With r²SCAN, we obtain for an O atom (bonded to 2 In and 1 Zn; 3.96 Å from the defect) at an O vacancy holding one H (charge +1; as H on metal; the missing O was bonded to 1 In, 1 Ga and 2 Zn; nearest metals In at 2.0 Å, Zn at 2.1 Å, Zn at 2.3 Å, Ga at 2.5 Å and In at 3.6 Å) in amorphous multicomponent oxide with In, Ga and Zn cations in a mole ratio of 3:2:1 (remark: such values missed their lab check; a learned potential made the glass; includes a lasting rearrangement of the glass) a ¹⁷O quadrupolar coupling constant C_Q of 4.00 MHz and a quadrupolar asymmetry parameter ηQ of 0.62.

Calculations on an O atom (bonded to 2 Ga and 1 Zn at 1.81 to 1.94 Å) (the higher in coupling of 2 such) in amorphous multicomponent oxide with In, Ga and Zn cations in a mole ratio of 1:4:1 (defect-free, quenched sample 4) with HSE06 on r²SCAN geometries (remark: such values missed their lab check; a learned potential made the glass) yield a ¹⁷O quadrupolar coupling constant C_Q of 5.65 MHz.

Calculations on an O atom (bonded to 1 In and 2 Ga; to 1 In and 3 Ga without the defect; 2.04 Å from the defect) at an O vacancy (charge +2; the missing O was bonded to 2 In and 1 Ga; nearest metals Ga at 2.2 Å, In at 2.5 Å, Ga at 2.5 Å, In at 2.9 Å and In at 3.5 Å) in amorphous In-Ga oxide (In:Ga = 1:2) with LAK on r²SCAN geometries (remark: such values missed their lab check; a learned potential made the glass) yield a ¹⁷O quadrupolar coupling constant C_Q of 4.25 MHz.

With HSE06 on r²SCAN geometries, we obtain for an O atom (bonded to 1 Ga and 2 Zn at 1.85 to 1.97 Å) in Ga-Zn-O in the amorphous phase (Ga:Zn at. ratio 5:1) (defect-free, quenched sample 6) (remark: such values missed their lab check; a learned potential made the glass; the sign means little, as η is near 1) a ¹⁷O quadrupolar coupling constant C_Q of -4.48 MHz.